Relaxed structures from a DFT study of an O vacancy holding one H in amorphous In-Zn oxide (In:Zn = 1:3)

They can include metastable forms and reference structures, such as a clean host or a free molecule. Learned potentials proposed many of the starting structures, and made any amorphous part.

A periodic cell (HIn18O80Zn54, net moment 1 μB), relaxed in r2SCAN:
153
Lattice="12.3602 0 0 0 12.3602 0 0 0 12.3602" pbc="T T T"
O 11.316 9.957 0.115
O 4.844 7.116 0.377
O 1.038 7.727 0.44
Zn 3.511 1.478 0.494
Zn 0.852 9.738 0.521
O 2.919 4.829 0.765
O 3.864 11.816 0.828
O 6.504 0.839 0.857
O 11.47 3.248 0.937
In 1.174 3.621 0.944
O 6.739 4.326 0.88
Zn 11.552 7.003 1.05
O 1.563 1.444 1.055
Zn 8.741 3.995 1.065
Zn 8.378 0.225 1.27
Zn 2.069 6.444 1.427
O 9.675 5.606 1.533
O 8.87 8.661 1.481
O 10.334 12.171 1.486
Zn 4.197 8.415 1.73
Zn 10.834 1.635 1.838
Zn 6.319 2.589 1.751
Zn 5.962 5.879 1.794
O 8.861 2.216 1.885
Zn 10.466 9.941 1.903
Zn 2.181 12.015 1.865
O 4.42 2.128 2.017
O 0.312 5.518 2.003
O 1.208 10.44 2.285
In 5.398 12.091 2.345
Zn 3.722 3.85 2.413
Zn 11.013 4.527 2.457
In 7.181 9.305 2.482
Zn 8.973 6.957 2.633
O 11.485 8.201 2.611
O 5.126 9.817 2.61
O 7.47 11.41 2.616
O 6.966 7.163 2.842
O 2.827 7.6 2.81
Zn 1.054 8.568 2.948
O 1.895 3.596 2.99
O 4.795 5.162 3.294
O 11.822 1.689 3.567
O 2.383 0.248 3.714
Zn 1.398 1.894 3.687
O 6.603 2.342 3.797
Zn 1.226 5.222 3.823
O 10.158 10.493 3.799
In 8.62 2.484 3.962
O 10.019 3.936 4.037
Zn 11.06 12.259 4.062
Zn 3.96 6.575 4.351
Zn 1.51 10.915 4.418
Zn 8.354 11.236 4.456
O 5.187 12.132 4.486
Zn 5.675 3.926 4.6
O 9.428 7.099 4.559
In 10.883 8.678 4.649
O 7.243 9.385 4.619
O 9.352 0.699 4.681
O 0.584 9.075 4.82
O 12.137 4.867 5.041
In 5.175 9.954 4.956
Zn 3.592 0.942 5.052
Zn 11.626 2.985 5.079
In 7.211 7.281 5.111
O 7.048 5.157 5.17
Zn 10.294 5.488 5.21
O 2.226 6.181 5.197
O 3.05 9.876 5.204
O 0.1 11.925 5.449
O 5.105 7.724 5.45
Zn 2.105 8.107 5.564
O 1.668 2.572 5.696
O 4.606 2.606 5.655
In 6.362 1.113 5.763
O 7.523 11.695 6.235
O 7.92 2.486 6.472
Zn 9.514 1.216 6.592
Zn 0.575 5.637 6.583
O 10.202 9.344 6.559
O 2.896 0.179 6.745
Zn 11.599 10.728 6.734
In 0.863 1.009 6.802
O 11.916 7.23 6.822
O 11.297 2.245 6.872
In 3.112 3.643 6.856
In 7.914 4.766 6.962
O 9.948 5.049 7.118
O 7.945 7.068 7.185
O 5.048 10.009 7.162
Zn 8.862 10.588 7.232
Zn 10.023 7.402 7.323
In 2.966 10.46 7.277
O 4.187 5.386 7.409
Zn 4.785 8.007 7.406
O 10.247 11.994 7.479
O 2.675 8.115 7.553
O 0.88 10.355 7.726
O 5.891 0.8 7.888
Zn 0.575 8.388 7.892
O 1.498 4.759 7.988
Zn 6.333 11.222 8.004
Zn 10.6 3.562 8.21
Zn 4 0.634 8.349
Zn 2.752 6.307 8.378
Zn 7.273 2.196 8.481
O 3.4 2.513 8.629
O 6.998 4.257 8.71
Zn 5.457 5.483 8.809
O 7.769 10.082 8.753
O 0.687 0.816 8.897
O 9.321 2.026 8.97
In 10.915 0.593 9.18
O 5.563 7.467 9.184
O 9.819 7.791 9.239
In 7.681 7.941 9.156
O 3.142 11.375 9.268
O 11.253 4.555 9.848
O 0.435 8.63 9.777
In 1.049 10.921 9.787
Zn 2.063 1.88 9.924
Zn 0.919 4.687 9.871
Zn 4.687 2.898 10.069
O 11.254 11.036 10.057
Zn 10.039 6.019 10.276
O 2.341 6.157 10.321
O 6.651 2.265 10.438
O 5.808 11.451 10.454
O 5.069 4.707 10.609
In 10.939 8.965 10.609
Zn 7.607 10.704 10.676
O 8.085 6.237 10.752
Zn 8.669 1.644 10.892
O 3.817 1.409 10.998
In 7.157 4.374 10.999
Zn 1.729 7.868 10.982
O 1.102 3.146 11.119
O 11.065 1.311 11.191
Zn 5.525 8.12 11.179
O 7.353 8.824 11.209
In 3.978 10.845 11.21
H 1.25 12.172 11.3
Zn 5.92 0.747 11.396
Zn 10.96 3.326 11.372
O 2.165 9.828 11.404
O 8.988 3.451 11.548
O 8.63 12.145 11.473
Zn 3.783 5.683 11.631
O 10.553 7.227 11.769
Zn 0.487 1.131 11.861
Zn 10.561 11.735 11.93
Zn 8.626 7.614 12.18

A periodic cell (HIn18O80Zn54, net moment 1 μB), relaxed in HSE06:
153
Lattice="12.3602 0 0 0 12.3602 0 0 0 12.3602" pbc="T T T"
O 11.279 9.963 0.105
O 4.854 7.107 0.378
O 1.039 7.754 0.44
Zn 3.501 1.475 0.524
Zn 0.814 9.757 0.526
O 2.894 4.839 0.756
O 6.497 0.835 0.891
O 11.479 3.25 0.926
In 1.171 3.623 0.943
O 6.74 4.323 0.875
O 3.865 11.815 0.862
Zn 11.551 7.017 1.046
O 1.551 1.444 1.07
Zn 8.729 3.998 1.053
Zn 8.375 0.221 1.273
Zn 2.049 6.452 1.422
O 9.666 5.607 1.532
O 8.844 8.648 1.487
O 10.329 12.178 1.484
Zn 4.183 8.416 1.71
Zn 10.83 1.642 1.839
Zn 6.31 2.59 1.768
Zn 5.964 5.873 1.802
O 8.864 2.224 1.887
Zn 10.434 9.939 1.897
Zn 2.182 12.02 1.889
O 4.416 2.169 2.018
O 0.304 5.529 1.997
O 1.196 10.449 2.289
In 5.417 12.052 2.343
Zn 3.701 3.877 2.406
Zn 11.006 4.532 2.442
In 7.176 9.278 2.506
Zn 8.971 6.949 2.647
O 11.473 8.216 2.605
O 5.133 9.797 2.61
O 7.471 11.376 2.606
O 2.819 7.604 2.799
O 6.97 7.149 2.866
Zn 1.046 8.581 2.949
O 1.876 3.606 2.978
O 4.797 5.156 3.305
O 11.817 1.697 3.568
O 2.378 0.26 3.728
Zn 1.394 1.905 3.691
O 6.623 2.35 3.818
Zn 1.208 5.22 3.826
O 10.149 10.498 3.799
In 8.632 2.481 3.95
O 10.004 3.945 4.029
Zn 11.054 12.266 4.069
Zn 3.954 6.572 4.349
Zn 1.506 10.919 4.42
Zn 8.349 11.238 4.444
O 5.205 12.121 4.475
Zn 5.682 3.927 4.615
O 9.438 7.108 4.57
In 10.872 8.693 4.631
O 7.22 9.374 4.628
O 9.351 0.713 4.681
O 0.565 9.069 4.821
In 5.155 9.936 4.939
O 12.129 4.857 5.044
Zn 3.606 0.932 5.054
Zn 11.592 2.988 5.072
In 7.207 7.28 5.127
O 7.039 5.17 5.206
Zn 10.291 5.488 5.221
O 2.214 6.195 5.183
O 3.041 9.873 5.202
O 5.103 7.72 5.449
O 0.1 11.931 5.449
Zn 2.087 8.11 5.571
O 1.701 2.568 5.708
O 4.624 2.591 5.674
In 6.374 1.117 5.756
O 7.551 11.705 6.225
O 7.912 2.478 6.488
O 10.219 9.345 6.545
Zn 9.513 1.208 6.6
Zn 0.589 5.623 6.577
O 2.891 0.166 6.739
Zn 11.616 10.727 6.735
In 0.865 1.018 6.782
O 11.298 2.241 6.86
In 3.129 3.607 6.889
O 11.928 7.206 6.862
In 7.915 4.769 6.974
O 9.934 5.033 7.117
O 5.033 10.012 7.132
O 7.954 7.074 7.191
Zn 8.888 10.585 7.247
Zn 10.034 7.425 7.329
In 2.963 10.462 7.268
O 4.186 5.345 7.426
Zn 4.779 8.019 7.403
O 10.262 11.988 7.488
O 2.679 8.103 7.553
O 0.894 10.339 7.724
O 5.901 0.776 7.87
Zn 0.593 8.375 7.909
Zn 6.359 11.204 7.917
O 1.509 4.743 7.99
Zn 10.601 3.555 8.207
Zn 4.014 0.616 8.328
Zn 2.759 6.287 8.38
Zn 7.27 2.191 8.473
O 3.407 2.479 8.652
O 7.002 4.253 8.708
O 7.758 10.08 8.74
Zn 5.468 5.484 8.814
O 0.678 0.811 8.854
O 9.343 2.006 8.965
In 10.934 0.588 9.177
O 5.576 7.465 9.167
O 9.818 7.819 9.247
In 7.686 7.942 9.154
O 3.146 11.365 9.255
O 0.438 8.636 9.786
In 1.055 10.933 9.766
Zn 2.077 1.819 9.945
O 11.258 4.552 9.851
Zn 0.929 4.673 9.872
Zn 4.692 2.887 10.085
O 11.287 11.043 10.06
Zn 10.046 6.03 10.271
O 2.348 6.176 10.326
O 6.661 2.256 10.432
O 5.782 11.436 10.536
O 5.08 4.696 10.612
In 10.954 8.97 10.606
O 8.092 6.22 10.736
Zn 7.576 10.701 10.667
Zn 8.666 1.637 10.871
O 3.854 1.401 11.034
In 7.162 4.367 10.99
Zn 1.732 7.891 10.989
O 1.127 3.137 11.121
O 11.068 1.302 11.185
Zn 5.524 8.13 11.175
O 7.362 8.808 11.187
In 3.943 10.878 11.227
H 1.38 12.336 11.171
Zn 5.916 0.756 11.423
Zn 10.945 3.319 11.365
O 2.116 9.904 11.406
O 8.978 3.444 11.542
O 8.616 12.14 11.467
Zn 3.789 5.675 11.628
O 10.555 7.241 11.761
Zn 0.486 1.165 11.864
Zn 10.538 11.743 11.925
Zn 8.63 7.611 12.169

A periodic cell (HIn18O80Zn54, charge -1), relaxed in r2SCAN:
153
Lattice="12.3602 0 0 0 12.3602 0 0 0 12.3602" pbc="T T T"
O 11.293 9.976 0.103
O 5.013 6.876 0.39
O 1.118 7.881 0.426
Zn 3.532 1.482 0.499
Zn 0.812 9.852 0.561
O 2.842 4.839 0.718
O 1.482 1.33 0.915
O 11.468 3.257 0.91
In 1.175 3.518 0.853
O 6.783 4.272 0.872
O 6.509 0.845 1.003
Zn 8.771 3.943 1.019
Zn 11.608 7.086 1.01
O 3.872 11.873 0.956
Zn 4.098 8.494 1.328
Zn 8.39 0.248 1.393
O 9.632 5.611 1.445
Zn 2.042 6.466 1.375
O 10.319 12.156 1.441
O 8.853 8.634 1.452
Zn 10.888 1.616 1.789
Zn 6.239 2.618 1.778
Zn 5.985 5.845 1.784
O 8.922 2.202 1.886
Zn 10.418 9.967 1.871
Zn 2.14 12.019 1.89
O 4.336 2.277 1.97
O 0.288 5.607 1.969
Zn 11.01 4.574 2.347
Zn 3.638 3.977 2.397
O 1.116 10.488 2.407
In 5.427 11.976 2.381
In 7.144 9.213 2.472
O 5.103 9.729 2.526
Zn 8.974 6.917 2.606
O 11.496 8.261 2.564
O 7.483 11.319 2.618
O 2.878 7.66 2.686
O 1.799 3.611 2.922
O 7.003 7.096 2.884
Zn 1.092 8.57 2.962
O 4.793 5.171 3.313
O 11.843 1.674 3.543
O 2.401 0.276 3.727
Zn 1.425 1.918 3.697
O 6.589 2.348 3.794
Zn 1.17 5.267 3.77
O 10.12 10.513 3.78
In 8.609 2.533 3.941
O 10.036 3.976 3.957
Zn 11.04 12.269 4.053
Zn 3.919 6.68 4.214
Zn 1.501 10.904 4.408
O 9.434 7.1 4.525
Zn 8.324 11.204 4.458
O 5.196 12.079 4.506
O 9.313 0.711 4.606
Zn 5.651 3.933 4.61
In 10.836 8.703 4.57
O 7.206 9.359 4.617
O 0.529 8.988 4.852
In 5.114 9.877 4.919
Zn 11.607 3.034 4.982
Zn 3.604 0.911 5.085
O 12.135 4.923 5.062
O 2.215 6.214 5.121
In 7.207 7.249 5.116
O 7.077 5.119 5.172
Zn 10.275 5.49 5.175
O 2.995 9.855 5.222
O 5.089 7.698 5.432
O 0.091 11.883 5.412
O 1.712 2.585 5.668
O 4.632 2.57 5.681
Zn 2.035 8.084 5.654
In 6.373 1.109 5.756
O 7.574 11.7 6.243
O 7.918 2.481 6.441
Zn 9.5 1.201 6.523
O 10.235 9.263 6.54
Zn 0.639 5.651 6.584
In 0.821 1.027 6.704
O 11.245 2.284 6.747
Zn 11.648 10.638 6.708
O 2.878 0.16 6.772
In 3.145 3.592 6.905
In 7.928 4.755 6.979
O 9.965 5.091 7.085
O 5.03 9.978 7.133
O 7.959 7.037 7.18
O 12.104 7.189 7.245
In 2.951 10.441 7.31
Zn 8.926 10.54 7.258
O 4.227 5.35 7.388
Zn 10.149 7.357 7.362
Zn 4.821 7.969 7.402
O 10.279 11.971 7.363
O 2.72 8.113 7.589
O 0.864 10.391 7.802
O 5.886 0.751 7.892
Zn 6.365 11.18 7.873
O 1.567 4.739 7.982
Zn 10.667 3.575 8.134
Zn 0.742 8.436 8.203
Zn 3.98 0.602 8.384
Zn 2.822 6.282 8.392
Zn 7.271 2.147 8.492
O 3.4 2.471 8.684
O 7.024 4.192 8.715
O 7.744 10.033 8.708
O 0.574 0.973 8.76
Zn 5.451 5.378 8.831
O 9.307 2.012 8.904
In 10.852 0.56 9.11
In 7.708 7.874 9.149
O 5.588 7.373 9.152
O 9.87 7.791 9.254
O 3.108 11.31 9.304
O 11.276 4.56 9.765
In 0.941 11.228 9.823
Zn 1.952 1.924 9.934
Zn 0.947 4.797 9.851
O 10.969 10.973 9.978
O 0.759 8.966 10.077
Zn 4.701 2.679 10.184
Zn 10.06 5.981 10.261
O 2.407 6.226 10.326
O 6.657 2.192 10.471
O 5.061 4.55 10.601
In 11.063 8.941 10.604
Zn 7.579 10.603 10.626
O 5.775 11.367 10.632
O 8.121 6.184 10.715
Zn 8.826 1.67 10.872
O 3.618 1.248 10.993
In 7.168 4.323 11
O 11.017 1.264 11.148
O 1.031 3.262 11.065
Zn 2.136 8.026 11.107
Zn 5.491 8.034 11.152
O 7.338 8.737 11.175
Zn 11.104 3.281 11.296
In 3.849 11.096 11.294
Zn 6.367 0.574 11.49
O 9.063 3.478 11.492
O 8.477 12.17 11.459
Zn 3.853 5.616 11.633
Zn 0.541 0.707 11.715
O 10.616 7.214 11.737
O 3.843 8.979 11.673
Zn 10.444 11.707 11.865
H 1.998 10.604 12.074
Zn 8.654 7.561 12.153

A periodic cell (HIn18O80Zn54, charge -1), relaxed in HSE06:
153
Lattice="12.3602 0 0 0 12.3602 0 0 0 12.3602" pbc="T T T"
O 11.28 9.985 0.094
O 5.011 6.869 0.386
O 1.107 7.885 0.418
Zn 3.536 1.46 0.495
Zn 0.793 9.85 0.567
O 2.805 4.84 0.702
In 1.183 3.484 0.84
O 1.485 1.316 0.898
O 11.486 3.26 0.907
O 6.79 4.273 0.865
O 6.504 0.837 1.027
Zn 8.771 3.952 1.004
Zn 11.596 7.106 1.016
O 3.889 11.864 0.965
Zn 4.09 8.481 1.327
Zn 8.388 0.246 1.395
Zn 2.006 6.461 1.373
O 10.31 12.157 1.429
O 9.634 5.613 1.458
O 8.831 8.633 1.459
Zn 10.886 1.616 1.787
Zn 6.236 2.617 1.782
Zn 5.987 5.843 1.787
O 8.928 2.209 1.878
O 4.335 2.321 1.928
Zn 10.401 9.979 1.869
Zn 2.156 12.019 1.897
O 0.269 5.644 2.005
Zn 11.016 4.575 2.341
Zn 3.619 3.996 2.38
O 1.132 10.488 2.406
In 5.443 11.942 2.378
In 7.143 9.198 2.496
O 5.113 9.715 2.527
Zn 8.978 6.921 2.618
O 11.48 8.292 2.563
O 7.485 11.298 2.614
O 2.865 7.65 2.676
O 1.782 3.614 2.905
O 7.008 7.089 2.899
Zn 1.085 8.577 2.965
O 4.789 5.163 3.313
O 11.843 1.677 3.541
O 2.404 0.29 3.728
Zn 1.423 1.93 3.709
O 6.608 2.361 3.803
Zn 1.155 5.261 3.784
O 10.12 10.526 3.791
In 8.618 2.526 3.919
O 10.023 3.975 3.954
Zn 11.041 12.281 4.081
Zn 3.912 6.673 4.211
Zn 1.506 10.914 4.406
O 9.448 7.111 4.537
Zn 8.323 11.21 4.453
O 5.21 12.073 4.496
O 9.316 0.732 4.615
Zn 5.661 3.938 4.615
In 10.832 8.72 4.563
O 7.188 9.351 4.626
O 0.518 8.991 4.851
In 5.103 9.868 4.915
Zn 11.578 3.031 4.981
Zn 3.612 0.897 5.093
O 12.125 4.91 5.073
O 2.205 6.227 5.118
In 7.203 7.252 5.126
O 7.068 5.136 5.202
Zn 10.266 5.484 5.179
O 2.994 9.859 5.228
O 5.087 7.7 5.428
O 0.105 11.897 5.423
O 1.742 2.576 5.679
O 4.644 2.561 5.683
Zn 2.023 8.091 5.66
In 6.379 1.116 5.755
O 7.591 11.712 6.232
Zn 9.498 1.209 6.538
O 7.902 2.477 6.464
O 10.249 9.271 6.533
Zn 0.636 5.646 6.587
In 0.827 1.039 6.704
O 11.254 2.282 6.743
Zn 11.663 10.646 6.712
O 2.875 0.151 6.777
In 3.162 3.575 6.915
In 7.925 4.766 6.989
O 9.95 5.081 7.086
O 5.016 9.983 7.115
O 7.958 7.045 7.183
O 12.113 7.185 7.261
In 2.948 10.445 7.309
Zn 8.949 10.548 7.277
O 4.228 5.325 7.4
Zn 10.16 7.384 7.371
Zn 4.814 7.981 7.399
O 10.294 11.977 7.367
O 2.72 8.109 7.592
O 0.874 10.39 7.812
Zn 6.377 11.169 7.819
O 5.89 0.736 7.879
O 1.573 4.726 7.978
Zn 10.656 3.57 8.137
Zn 0.755 8.436 8.213
Zn 3.99 0.587 8.384
Zn 2.822 6.266 8.385
Zn 7.273 2.15 8.483
O 0.576 0.984 8.745
O 3.42 2.46 8.677
O 7.031 4.198 8.715
O 7.736 10.03 8.695
Zn 5.46 5.383 8.836
O 9.332 1.992 8.894
In 10.876 0.546 9.113
O 5.598 7.376 9.142
In 7.712 7.875 9.146
O 9.866 7.803 9.261
O 3.118 11.292 9.308
O 11.275 4.563 9.772
Zn 0.945 4.793 9.847
In 0.953 11.222 9.825
Zn 1.966 1.929 9.917
O 10.928 10.962 9.967
O 0.747 8.974 10.084
Zn 4.713 2.677 10.184
Zn 10.059 5.991 10.269
O 2.408 6.228 10.322
O 6.669 2.19 10.466
O 5.073 4.546 10.604
In 11.062 8.951 10.605
Zn 7.557 10.606 10.607
O 8.115 6.178 10.709
O 5.765 11.365 10.681
Zn 8.835 1.672 10.85
O 3.625 1.25 10.985
In 7.173 4.321 10.995
O 11.016 1.257 11.142
O 1.037 3.25 11.058
Zn 2.13 8.026 11.105
Zn 5.493 8.031 11.148
O 7.34 8.733 11.155
Zn 11.108 3.272 11.292
In 3.846 11.083 11.3
Zn 6.38 0.579 11.505
O 9.063 3.479 11.482
O 8.458 12.179 11.453
Zn 3.85 5.601 11.632
Zn 0.539 0.678 11.705
O 10.604 7.237 11.737
O 3.844 8.973 11.673
Zn 10.417 11.705 11.85
Zn 8.648 7.574 12.145
H 2.021 10.603 12.089
